Simulation summary

monoclinic Cs2K8U5O20 (cesium potassium uranium oxide) (C2/m) by HSE06 → computed energy band gap 3.82 eV